compound & space group & case & method & remark & result \\
\hline
V2FePt6 & P-62m & - & r2SCAN+rVV10 & not the ground state & density of electronic states g(E) within roughly 0.2 eV on either side of the Fermi level 0.674 states/eV per atom; electron spin polarization in an energy window around EF -6.70 %; maximum atom-resolved spin moment 3.292 Bohr magnetons \\
PtNiCu3 & Imm2 & (010) surface, 7.0 Å film & PBEsol & - & work function φ 4.96 eV \\